Computed values

Task: estimate the r²SCAN result for Pb3SnSe2Te2 (space group R3m).
Answer: ΔEf -0.5 eV atom⁻¹

Task: estimate the rev-vdW-DF2 result for Zr3Te2Se (space group C2/m).
Answer: ΔEf -1.0 eV atom⁻¹

Q: What does MS2 give for tetragonal CaBi2S4 (space group I422)?
A: The ΔEf is -0.6 eV atom⁻¹.

Q: What does r²SCAN give for tetragonal Sc5Ag4Al (space group P4/mmm)?
A: The ΔEf is -0.3 eV atom⁻¹.

Task: estimate the r²SCAN result for hexagonal Hf4ZnC3 (space group P6_3/mmc).
Answer: ΔEf -0.9 eV atom⁻¹

Q: What does PET-OMat-S (machine-learned potential) give for orthorhombic La3Rh2ZnGa2 (space group Imm2)?
A: The ΔEf is -0.6 eV atom⁻¹.

Q: What does PET-OMat-S (machine-learned potential) give for orthorhombic Ni3Au2AgIn2 (space group Amm2)?
A: The ΔEf is 0.0 eV atom⁻¹.

Task: estimate the MS-B86bl result for tetragonal CrRh4 (space group I4/m) (remark: doubtful: it includes the strain energy of another functional's geometry).
Answer: ΔEf -0.1 eV atom⁻¹